DFT results

compound	space group	case	functional	remark	result
Ga₂AsBi	P4̄m2, No. 115	-	r²SCAN	-	density of states N(E) averaged over approximately EF ± 0.2 eV 0.373 states/eV per atom; average Fermi velocity 10.36 10⁵ m/s
AlBNSb	Pmm2	-	r2SCAN+D4	-	density of states N(E) averaged over approximately EF ± 0.2 eV 0.224 states/eV per atom
MoNiSi	F4̄3m, No. 216	on the lattice of NbNiSi	GGA-PBEsol	-	density of states N(E) averaged over approximately EF ± 0.2 eV 1.013 states/eV per atom; average Fermi velocity 1.995 10⁵ m/s; degree of spin polarisation around EF 22.02 %; shear modulus (VRH average) 43.28 GPa; E_VRH 119.4 GPa; c11 216.1 GPa
Se	C2/m, No. 12	at 4.5 GPa	LDA	doubtful	density of states N(E) averaged over approximately EF ± 0.2 eV 0.226 states/eV per atom
W₂BSi	P6̄m2, No. 187	on the lattice of W2CSi	GGA-PBEsol	-	density of states N(E) averaged over approximately EF ± 0.2 eV 0.676 states/eV per atom; average Fermi velocity 3.656 10⁵ m/s
Si3GeSn2	Imm2	-	WC	-	density of states N(E) averaged over approximately EF ± 0.2 eV 0.082 states/eV per atom
MnFe₃N	P4/mmm, No. 123	+6.75% shear strain between [001] and [110]	PW91	-	density of states N(E) averaged over approximately EF ± 0.2 eV 0.940 states/eV per atom; degree of spin polarisation around EF -36.07 %; largest atomic spin magnetic moment 2.958 μ_B
TlCu₄Se₃	P4/mmm, No. 123	-	r2SCAN+rVV10	-	density of states N(E) averaged over approximately EF ± 0.2 eV 0.369 states/eV per atom
AuSbPF	P3m1	-	PBE+D3(BJ)	-	density of states N(E) averaged over approximately EF ± 0.2 eV 0.529 states/eV per atom; average Fermi velocity 5.031 10⁵ m/s
NbWMo	P3m1, No. 156	-3% biaxial strain in the (0001) plane, other dimensions held	GGA-PBEsol	doubtful: the average over energy may be far from the value at the Fermi level itself, and can even change the other way	density of states N(E) averaged over approximately EF ± 0.2 eV 0.468 states/eV per atom
CaSn₂ZnS₄	P4mm, No. 99	at 2 GPa	r2SCAN+rVV10	-	density of states N(E) averaged over approximately EF ± 0.2 eV 0.148 states/eV per atom
LaSbRu₂O₆	R3, No. 146	-	BLYP	-	density of states N(E) averaged over approximately EF ± 0.2 eV 0.696 states/eV per atom
Au₂SrSnO₄	P3̄m1, No. 164	-	GGA-PBE	doubtful	density of states N(E) averaged over approximately EF ± 0.2 eV 0.705 states/eV per atom
Ag2Ga2SeSTe2	-	sheet	PBEsol+D3(BJ)	-	density of states N(E) averaged over approximately EF ± 0.2 eV 0.328 states/eV per atom
Ca2Fe2OS2F2	I4/mmm	on the lattice of Sr2Fe2OS2F2	vdW-DF-C09	-	density of states N(E) averaged over approximately EF ± 0.2 eV 0.521 states/eV per atom; degree of spin polarisation around EF -40.28 %; largest atomic spin magnetic moment 3.329 μ_B
LaBiFe2O6	R32	at 7.5 GPa	GGA-PBEsol	doubtful	density of states N(E) averaged over approximately EF ± 0.2 eV 0.600 states/eV per atom; degree of spin polarisation around EF -60.00 %